Calculated properties

According to r2SCAN+rVV10, the etch step (*Si)(*SiH)2Si• + CCl4(g) → (*Si)(*SiH)2SiCl + CCl3(g) (the dangling bond taking Cl from CCl4) on Si(110) with a monolayer of H (one on each outermost Si atom) (cell area 1.25 nm²) has a dipole moment change Δμ_z per cell (z pointing out of the surface, after minus before the step, any volatile product removed) of -0.10 e Å. According to r2SCAN+rVV10, the etch step (*O)SiF3 + HCl(g) + NH3(g) → *OH + NH3(g) + SiClF3(g) (HCl breaking the last Si-O back bond, with NH3 as the proton's relay; once the site has reacted with 2 HF) on low-cristobalite SiO2(101) carrying 4.9 single silanol (≡Si–OH) sites per nm² (cell area 1.63 nm²) has a dipole moment change Δμ_z per cell (z pointing out of the surface, after minus before the step, any volatile product removed) of 0.21 e Å. According to r2SCAN+rVV10, the etch step (*Si)2(*SiH)Ge(OH) + H2O(g) + H2O(g) → (*Si)2Ge(OH)2 + *SiH2 + H2O(g) (H2O breaking the Ge-Si dimer bond, with a second H2O as the proton's relay) on Si0.5Ge0.5(100)-(2×1), with one H on each dimer atom (at the Ge that starts bonded to O at 1.81, Si at 2.40, Si at 2.41 and Si at 2.46 Å, whose 2.46 Å bond breaks, 1.22 nm² cell) (remark: one random arrangement of the alloy) has a dipole moment change Δμ_z per cell (z pointing out of the surface, after minus before the step, any volatile product removed) of 0.11 e Å.